Computed values

[rev-vdW-DF2] adsorbed SiH3CH3 on Si/Ti-terminated Ti5Si3(0001) (remark: the program warned about an electronic state): zero-point energy change on adsorption = 0 eV, work function change on adsorption (one adsorbate per 1.44 nm²) = -0.02 eV, highest harmonic wavenumber of the adsorbate = 3024 cm-1
[rev-vdW-DF2] β-Si3N4(0001) functionalized with NH2 at 6.0/nm² and NH at 6.0/nm², band of the bend of NH bonded to two Si (mixed with the wag of NH2 bonded to Si; torsion of NH2 bonded to Si; the 3rd highest in wavenumber of 3 such; one mode per cell) at the reacting site after the step Mo(CO)6 → Mo(CO)5* + CO, cell covering 1.5 square nanometres (remark: not checked against measurements; the product may have lower forms): infrared intensity (per cell, field normal to the surface) = 4.1 km/mol